When a surface Zn atom (bonded to 3 O, and to N of the adsorbate; 1.6 Å below the adsorbate-free surface's top heavy atom) beside reacted SiH(NMe2)3 (split into C6H18N3Si (on O and Zn) and H (on Ga)) on bare amorphous InGaZnO4 (coverage 0.86 per nm²) is calculated with r2SCAN ΔSCF on r2SCAN+rVV10 geometries (remark: its lab check passed, but had no case like this; one small patch, and a learned potential made the glass; its calibration, in a metal, may not carry over; other products may be lower), the Zn 2p3/2 BE (vs. E_vac of the adsorbate-free surface, one-point calibration to experiment) is 1027.24 eV.